First-principles data

| Formula | Case | Method | Remark | Segregation energy from a substitutional site in bulk Al3Sc (negative if bound) (most stable site) [eV] |
|---|---|---|---|---|
| Co in place of an interfacial Sc atom in the Al3Sc(111)/Ru(0001) coincidence cell | 1 solute per 0.87 nm², 3:13 surface unit cell match, twist angle 16.1°, Ru strain 2.7% and 2.7% | RPBE | not checked against measurements; an idealized interface, with no sites tried inside the Ru | -1.27 |